First-principles data

formula, symmetry, system, method, remark, result
"hydroxylated monoclinic HfO2(001), with 7.6 bridging OH per nm²", -, "band of the Hf-O stretch of OH bonded to three Hf (the lower in wavenumber of 2 such; one mode per cell) at the reacting site before the step O-H* + O-HfCl3* → (O)2HfCl2* + HCl (earlier: HfCl4 binds at O-H and loses Cl as HCl; one surface proton had also moved), 1.1 nm² cell", rev-vdW-DF2, "not checked against measurements; less sure, as it couples to atoms that were held", absolute IR intensity A per cell (E-field perpendicular to the surface) 0.8 km/mol
single In adatom at a close-packed step on vicinal Ag(100), -, -, r2SCAN+rVV10, this method missed its lab check on barriers, "upper-terrace diffusion barrier (hopping) 0.357 eV; diffusion barrier for hopping along the lower step edge 0.228 eV; step-down diffusion barrier via the hopping mechanism, relative to the upper-edge site 0.530 eV; step-edge (Ehrlich–Schwoebel) barrier for interlayer hopping, descent saddle minus terrace saddle 0.236 eV; energy barrier for an adatom at the upper step edge to descend by exchange with a step-edge atom 0.365 eV; Ehrlich–Schwoebel barrier for exchange (step-descent saddle energy minus terrace saddle energy) 0.072 eV"
A-lanthanum(III) oxide, -, "Ge_La defect, spin magnetic moments of 1 and 0 μB in charge states -2 and -3, respectively", HISS, "one charge is never the lowest (negative U); it has rearranged away from the named sites; such barriers missed their lab check, and real ones can be far lower", classical electron capture barrier at charge -2 from the configuration coordinate diagram 0.00 eV; Marcus barrier for conduction-band electron capture by the -2 charge state 0.00 eV
amorphous InGaZnO4 quenched at 3 K/ps, -, "Ga atom (bonded to 5 O; 3.47 Å from the defect) at an O vacancy holding one H (charge -1; as H on metal; the missing O was bonded to 1 In, 1 Ga and 2 Zn; nearest metals Zn at 1.3 Å, Ga at 1.9 Å, Zn at 1.9 Å, In at 2.6 Å and Ga at 3.2 Å)", r²SCAN, "not checked against measurements; a learned potential made the glass; it may ionize in a larger cell; metals trap two of the electrons, and in HSE06 such forms are almost never as stable as charge +1; without the cell's charged background, about 0.2 eV higher per unit of positive charge; with the core hole its sign may differ", "initial-state Ga 1s core-level binding energy shift relative to the Ga average in the defect-free film -0.30 eV; initial-state contribution to the Ga 1s binding energy shift, referenced to the same atom with no defect present 0.09 eV"
1T-hafnium disulphide, -, vanadium substitutional on hafnium, HSE06, this method missed its lab check, most positive thermodynamically stable charge state 0.00 e
gaseous WEtCl5, -, name: pentachloro(ethyl)tungsten, G0W0@ωB97X-D3(BJ)//ωB97X-D3(BJ), not checked against measurements, "binding energy of the occupied level numbered 19 from the HOMO, degenerate sets counted once 25.9 eV"
sphalerite-type cadmium telluride, -, "Ru_Cd defect, spin magnetic moments of 4 and 3 μB in charge states 0 and -1, respectively", r²SCAN, such values missed their lab check, "reorganisation energy λ for q = 0, starting at the q = -1 equilibrium geometry 0.12 eV; Huang–Rhys factor S for relaxation in charge state 0 from the geometry of charge state -1 9.0; effective phonon energy ħΩ in charge state 0, along the 0/-1 configuration coordinate 12 meV; reorganisation energy λ for q = -1, starting at the q = 0 equilibrium geometry 0.13 eV; Huang–Rhys factor S for relaxation in charge state -1 from the geometry of charge state 0 8.9; effective phonon energy ħΩ in charge state -1, along the 0/-1 configuration coordinate 12 meV"
amorphous In-Ga-Zn oxide (In:Ga:Zn = 4:1:1), -, "H atom (neighbours Ga at 1.72 Å (which has 2 O), In at 2.07 Å (5 O), In at 2.34 Å (5 O); nearest O at 2.58 and 2.86 Å) at an O vacancy holding one H (charge 0; as H on metal; the missing O was bonded to 3 In; nearest metals Ga at 2.0 Å, In at 2.3 Å, In at 2.3 Å, In at 2.6 Å and In at 3.7 Å)", r²SCAN, a learned potential made the glass; the structure isn't a minimum in HSE06; it may ionize in a larger cell; this form is never the stable one in HSE06, integrated s spin density within the atom's PAW sphere 0.025 electrons
α-Al2O3, R-3c, "Ge on Al's site next to Y on Al's site, charge 0, spin 1/2, about C3 symmetry, nucleus: O with 2 Al at 1.83 to 1.85 Å, 1 Ge at 2.12 Å and 1 Y at 2.27 Å, 2.12 Å from the atom with the most spin, mean of 3 alike", HSE06, this charge is never the stable one, ¹⁷O A-tensor eigenvalue of smallest magnitude -58.4 MHz; ¹⁷O principal hyperfine coupling constant (middle by magnitude) -58.5 MHz; principal component of A(¹⁷O) with the largest absolute value -92.4 MHz; core spin-polarisation contribution to A_iso(¹⁷O) 8.19 MHz
gaseous VH, -, name: vanadium monohydride, binary-encounter-Bethe (BEB) theory on G0W0 levels//ωB97X-D3(BJ), not checked against measurements, peak electron-impact TICS 5.81 Å²; electron energy at the peak of the ionisation cross section 63 eV
Cl diffusion in bulk W, -, -, r²SCAN, this method missed its lab check, E(substitutional Cl) − E(most stable Cl state there) 0.00 eV; E(Cl_W + V_W pair) − E(most stable Cl state there) 1.75 eV; energy penalty for Cl as an interstitial or interstitialcy relative to its most stable state there 3.87 eV
a-Ga-Zn-O (cation ratio Ga:Zn = 1:1), -, H on metal at an O vacancy holding two H (charge +2), HSE06 on r2SCAN geometries, "such values missed their lab check, which had only other elements; a learned potential made the glass; some sites include a lasting rearrangement of the glass", "absolute ²H quadrupole coupling constant C_Q, averaged over 8 sites 0.077 MHz; magnitude of the ²H NQCC C_Q, lowest of 8 sites 0.057 MHz; highest absolute value of C_Q(²H) across 8 sites 0.113 MHz; standard deviation (1σ) of the magnitude of the ²H quadrupolar coupling constant C_Q over 8 sites 0.016 MHz"
"In_6 cluster on α-cristobalite SiO2(101) (2.4 OSiMe3/nm², 2.4 OH/nm²)", -, "lowest-energy structure found, unreacted with the surface", r2SCAN+rVV10, this method missed its lab check; may include a change of the surface itself, energy released per atom on forming the adsorbed cluster from free gas-phase atoms (positive if exothermic) 1.70 eV; binding energy relative to separate adsorbed clusters of 3 and 3 atoms (positive if bound) 2.62 eV
a-In–Ga–Zn–O with cation ratio In:Ga:Zn = 2:1:3, -, "O atom (bonded to 2 In and 1 Zn at 1.92 to 2.04 Å), quenched sample no. 7, free of defects", LAK on r2SCAN geometries, such values missed their lab check; a learned potential made the glass, C_Q(¹⁷O) 4.90 MHz
gas-phase reaction Rh(CH2CHCH2)3 + CH3CH2OH → Rh(CH2CHCH2)2(CH3CH2O) + CH3CHCH2, -, -, PW6B95-D3(BJ)//ωB97X-D3(BJ), the same calculation in ωB97M-V missed its lab check on transition metals' reaction enthalpies, ΔH_rxn at 298 K 55.3 kJ mol⁻¹
zirconium trialuminide, "Pm-3m, no. 221", C_i-V_Al pair, GGA-PBEsol, not checked against measurements, "formation energy relative to the most stable C site in the extreme Al-rich limit, where a native defect has zero formation energy 0.86 eV; formation energy relative to the most stable C site in the extreme Zr-rich limit, where a native defect has zero formation energy 0.41 eV; relative formation energy of C (most stable site = 0) at chemical potentials midway between the two limits 0.64 eV"
"the aqueous cleavage of the In-O bond of In(OH)2(H2O)-OGa(OH)2(H2O) (a cluster model of an oxide of In, Ga, Zn or Sn, such as IGZO or ITO) by HCl", -, "3 further explicit waters, etchant at 1 mol/L, its parts already together, a path on which the metal first binds the new group", ωB97M-V/SMD//B3LYP-D4, "this method missed its lab check; the metal has fewer neighbors than in many solids, so may react far more easily than its film; the metal may hold too few waters; ωB97M-V's barriers on metals are below measured ones; forms with a further bridge, which can be much lower, were left out", Gibbs free energy of activation ΔG‡ at 25 °C for the greatest climb from the reactants or any previously reached minimum 36.9 kJ mol⁻¹; log10 of the per-bond transition state theory rate in s⁻¹ at 25 °C with 1 M preformed etchant complex 6.3
zinc(II) oxide, "P63mc, no. 186", "interstitial H at the threading screw (c-type) dislocation, b = [0001], line direction [0001], lowest-energy core found, one defect every 10.4 Å along the line", dielectric-dependent r2SCAN hybrid on r2SCAN geometries, the same calculation in r2SCAN missed its lab check in Si, binding energy to the dislocation in charge state +1 (positive = attractive) 1.58 eV
decomposition of surface-bound MoCl5 to surface-bound MoCl4 and Cl on Mo(110) with 14.3 coadsorbed Al atoms per nm², -, surface cell area 1.12 nm², optB88-vdW//rev-vdW-DF2, the same calculation in rev-vdW-DF2 missed its lab check on clean surfaces' barriers; it may split as it lands, reaction barrier measured from the adsorbed reactant 0.05 eV
α-bismuth(III) telluride, -, K_i defect, DD-RSH-CAM, a lower state may be missing; this method missed its lab check, most positive thermodynamically stable charge state 1 e; minimum stable charge state 0.00 e
β-Si3N4(0001) with NH2 and NH coverages of 6.0 and 6.0 nm⁻², -, "band of the rock of NH2 bonded to Si (2 modes per cell) at the reacting site after the step N-H* + Si(nPr)Cl3 → N-Si(nPr)Cl2* + HCl, cell area 1.5 nm²", GGA-PBEsol, such values missed their lab check in r2SCAN+rVV10; the product may have lower forms, harmonic band position averaged over modes with intensities as weights 870 1/cm
bare NiAl(110), -, "ordered monolayer of the amine C18H39N (R-NH2 → RNH2*, R = octadecyl), 3.46 molecules per nm², 2 per cell", optB88-vdW on rev-vdW-DF2 geometries, this kind of calculation missed its lab check; such changes were mostly too negative; noisy by about 0.05 eV, ΔΦ -2.43 eV
amorphous In-Ga-Zn oxide (In:Ga:Zn = 3:2:1), -, "O atom (bonded to 2 In and 2 Ga at 1.93 to 2.47 Å), defect-free, quenched sample 7", r2SCAN with semicore states, such values missed their lab check; a learned potential made the glass, C_Q(¹⁷O) -2.54 MHz
splitting of surface-bound Zn(C2H5) into one zinc adatom and adsorbed C2H5 on the (111) face of platinum, -, -, RPBE//rev-vdW-DF2, this method puts whole depositions too far uphill, ΔEr (each adsorbed species calculated separately) 0.09 eV
atomic Cl adsorbed on Co/Si-terminated CoSi(100) precovered with 2.6 acac per nm², -, "1.56 nm² cell, acac: acetylacetonate", optB88-vdW//rev-vdW-DF2, the same calculation in rev-vdW-DF2 missed its lab check on clean surfaces; the clean surface's cell may differ in width, change in E_ads with respect to the pristine surface (positive = less strongly bound) 0.10 eV
excess bromine atom in a-Ti42Si8N50, -, "averaged over structural models, excluding tunneling", PBEsol + harmonic transition-state theory on rescaled r2SCAN geometries and vibrations, "not checked against measurements; the glass itself settled at a site, which makes this unsure; a most stable site has a host atom moved to another place, and a lower one may have been missed; an unconverged hop may be higher; leaves out a cell with no converged saddle; for H in metallic glasses such barriers are mostly above the measured ones; a learned potential made the glass; may be off by several orders of magnitude", common logarithm of the diffusion coefficient D (m² s⁻¹) at 25 °C -82.5; common logarithm of the diffusion coefficient D (m² s⁻¹) at 100 °C -67.4; common logarithm of the diffusion coefficient D (m² s⁻¹) at 400 °C -40.5
amorphous form of Ga2O3, -, nearest metal to an H on metal at an O vacancy holding two H (charge 0), HSE06 on r2SCAN geometries, such values missed their lab check; a learned potential made the glass, "⁷¹Ga QCC magnitude (C_Q), avg. of 16 sites where the metal is Ga 22.3 MHz; lowest absolute value of e²qQ/h (C_Q) for ⁷¹Ga among 16 such sites occupied by gallium 4.6 MHz; largest magnitude of the ⁷¹Ga quadrupole coupling constant C_Q over 16 sites where the metal is Ga 41.2 MHz; site-to-site variation (1σ) in the magnitude of the ⁷¹Ga nuclear quadrupole coupling constant C_Q among 16 gallium sites 10.6 MHz; mean absolute quadrupolar coupling constant C_Q (e²qQ/h) of ⁷¹Ga over the 7 sites with 3 O and 1 H neighbours 22.6 MHz; mean absolute quadrupolar coupling constant C_Q (e²qQ/h) of ⁷¹Ga over the 7 sites with 4 O and 1 H neighbours 24.2 MHz"
3C-SiC, F-43m, "B on C's site next to a vacancy of C, 3C polytype, charge 0, spin 1/2, about Cs symmetry, nucleus: Si with 3 C at 1.86 to 1.91 Å, 3.19 Å from the atom with the most spin, mean of 2 alike", PBEsol on HSE06 geometries, not a gapped ground state in this method, N↑ − N↓ in the atom's Voronoi cell 0.075 electrons
wurtzite aluminum nitride, -, "Tc_Al defect, charge +1, spin 1/2, about Cs symmetry, nucleus: Tc with 4 N at 1.90 to 2.07 Å, part of the defect and with the most spin", HSE06, "transition-metal guests' couplings missed their lab check; the orbital term is left out, and may be large", isotropic ⁹⁹Tc hyperfine coupling a -285 MHz; ⁹⁹Tc dipolar hyperfine constant b (A∥ = a + 2b) 114 MHz
zinc-blende InP, F-43m, "interstitial P, charge 0, Cs symmetry, local vibrational mode: the 2nd highest of 3 found about its light atoms, in a phonon gap", r²SCAN, "its lab check passed, but had no case like this", vibrational frequency in the harmonic approximation 275 1/cm; harmonic wavenumber for a supercell of 64 lattice sites with single-k-point sampling 280 1/cm
amorphous In-Zn oxide (In:Zn = 5:1), -, "O atom (of a hydroxyl; neighbours Zn at 2.01 Å (which has 4 O), In at 2.17 Å (5 O); H at 0.968 Å; 0.97 Å from the defect) at interstitial H (charge +1; as a hydroxyl; nearest metals Zn at 2.4 Å, In at 2.7 Å, In at 2.8 Å, In at 3.0 Å and In at 3.5 Å), 1 eV broadening, energy scale calibrated to ZnO's measured peak", r2SCAN with half a core hole, such values missed their lab check; a learned potential made the glass, X-ray absorption onset E_onset at the O K edge (0.25 Mb criterion) 533.10 eV; O K-edge XAS centroid (528–548 eV) 539.82 eV; 1st peak energy in O K-XANES (of 2 peaks) 537.6 eV; absorption peak position E_peak at the O K edge (peak 2 of 2) 542.0 eV
W diffusion along the Σ7 (321)[-111] symmetric tilt grain boundary in fcc Ir, -, -, RPBE, the same calculation in r2SCAN missed its lab check, E(substitutional W) − E(most stable W state there) 0.00 eV; E(W_Ir + V_Ir pair) − E(most stable W state there) 1.23 eV